{"formula": "Hf(OMe)4 adsorbed on α-cristobalite SiO2(101) with 4.9 single silanols per nm²", "case": "coverage 0.61 per nm², intact", "xc": "ωB97M-V//r2SCAN+rVV10", "remark": "the same calculation in r2SCAN+rVV10 missed its lab check; counts from the monomer, though the vapour can be largely dimers", "adsorbate binding energy Eb (more negative = stronger binding) [eV]": -1.54}
{"formula": "adsorption system of NbCl5 on hydroxylated TiO2(001) (anatase), 4.7 terminal OH nm^-2", "case": "not dissociated, surface concentration 0.78E14 cm-2", "xc": "r2SCAN+rVV10", "remark": "not checked against measurements; the real surface's reconstruction is left out", "adsorbate binding energy Eb (more negative = stronger binding) [eV]": -1.43}
{"formula": "HNMe2 adsorbed on bare amorphous InGaZnO4", "case": "not dissociated, surface concentration 0.86E14 cm-2", "xc": "rev-vdW-DF2//r2SCAN+rVV10", "remark": "not checked against measurements; one small patch, and a learned potential made the glass", "adsorbate binding energy Eb (more negative = stronger binding) [eV]": -1.74}
{"formula": "Ni(dmap)2 adsorbed on Al/Ni-terminated NiAl(110)", "case": "dmap: 1-dimethylamino-2-propoxide", "xc": "optB88-vdW//rev-vdW-DF2", "remark": "the same calculation in rev-vdW-DF2 missed its lab check", "adsorption energy ΔE_ads (exothermic negative) [eV]": -2.34, "reaction energy of formation from solid nickel and the gases CH4, H2O, NH3 and H2 [eV]": 7.22}
{"formula": "HBr adsorbed at the bare (110) facet of In0.5Ga0.5As", "case": "not dissociated, surface concentration 0.69E14 cm-2", "xc": "HSE06-D3//r2SCAN+rVV10", "remark": "the same calculation in r2SCAN+rVV10 missed its lab check; the alloy is an ordered stand-in; at best metastable, as a reacted form is lower in r2SCAN+rVV10", "adsorbate binding energy Eb (more negative = stronger binding) [eV]": -0.49}
{"formula": "Ru(cymene)(chd) adsorbed on Ru(0001) precovered with 10.1 H per nm²", "case": "1.59 nm² cell, chd: 1,3-cyclohexadiene, cymene: p-cymene", "xc": "rev-vdW-DF2", "remark": "this method missed its lab check on clean surfaces; the search may have missed a lower arrangement of the layer", "adsorption energy ΔE_ads (exothermic negative) [eV]": -1.41, "adsorption energy relative to that on the clean surface (positive = destabilized) [eV]": 0.43}
{"formula": "CH3NCH2(ads) on the mixed Si–Ti termination of C54-TiSi2(131) (unit cell edges a < b < c)", "xc": "optB88-vdW//rev-vdW-DF2", "remark": "the same calculation in rev-vdW-DF2 missed its lab check", "adsorption energy ΔE_ads (exothermic negative) [eV]": -2.22, "formation energy taking CH4(g), NH3(g) and H2(g) as reference states [eV]": 0.83}
{"formula": "GaEt3 adsorbed on Si0.5Ge0.5(100), with OH on each dimer's Si and H on its Ge, on alternate sides of the row", "case": "coverage 0.82 per nm², intact", "xc": "r2SCAN+rVV10", "remark": "not checked against measurements; one random arrangement of the alloy", "adsorbate binding energy Eb (more negative = stronger binding) [eV]": -1.10}
{"formula": "N2H4 adsorbed on Si(100)-(2×1), with one Cl on each dimer atom", "case": "coverage 0.85 per nm², intact", "xc": "rev-vdW-DF2//r2SCAN+rVV10", "remark": "not checked against measurements", "adsorbate binding energy Eb (more negative = stronger binding) [eV]": -0.36}
{"formula": "CH2NH adsorbed on Al-terminated θ-CuAl2(001)", "xc": "r2SCAN+rVV10//rev-vdW-DF2", "remark": "the same calculation in rev-vdW-DF2 missed its lab check", "adsorption energy ΔE_ads (exothermic negative) [eV]": -2.85, "formation energy taking CH4(g), NH3(g) and H2(g) as reference states [eV]": -0.16}
{"formula": "HBr on C(100)-(2×1):H with one H per dimer carbon", "case": "not dissociated, surface concentration 0.99E14 cm-2", "xc": "rev-vdW-DF2//r2SCAN+rVV10", "remark": "not checked against measurements", "adsorbate binding energy Eb (more negative = stronger binding) [eV]": -0.14}
{"formula": "HNEtMe adsorbed on hydroxylated monoclinic HfO2(-111), with 2.3 terminal OH and 2.3 bridging OH per nm²", "case": "not dissociated, surface concentration 0.76E14 cm-2", "xc": "rev-vdW-DF2//r2SCAN+rVV10", "remark": "not checked against measurements", "adsorbate binding energy Eb (more negative = stronger binding) [eV]": -1.33}
{"formula": "atomic H adsorbed on β-Si3N4(0001) with 6.0 F and 6.0 NH per nm²", "case": "coverage 0.67 per nm²", "xc": "ωB97M-V//r2SCAN+rVV10", "remark": "not checked against measurements", "adsorbate binding energy Eb (more negative = stronger binding) [eV]": 0.04, "adsorption energy using one-half the total energy of free H2 as the zero [eV]": 2.40}
{"formula": "HBr adsorbed at the bare (110) facet of GaAs", "case": "not dissociated, surface concentration 0.74E14 cm-2", "xc": "r2SCAN+rVV10", "remark": "this method missed its lab check; at best metastable, as a reacted form is lower in r2SCAN+rVV10", "adsorbate binding energy Eb (more negative = stronger binding) [eV]": -0.39}
{"formula": "atomic H adsorbed on fluorinated MgO(111), with 13.1 bridging F per nm²", "case": "adsorbate density 1.09 nm^-2", "xc": "r2SCAN+rVV10", "remark": "not checked against measurements", "adsorbate binding energy Eb (more negative = stronger binding) [eV]": -0.05, "adsorption energy using one-half the total energy of free H2 as the zero [eV]": 2.29}
{"formula": "Al/Co-terminated CoAl(110) with adsorbed AlCl3", "xc": "optB88-vdW//rev-vdW-DF2", "remark": "the same calculation in rev-vdW-DF2 missed its lab check; some starts fell apart, so it may be short-lived", "adsorption energy ΔE_ads (exothermic negative) [eV]": -1.96, "formation energy, ΔE_form, using solid Al, HCl gas and H2 gas as references [eV]": -5.24}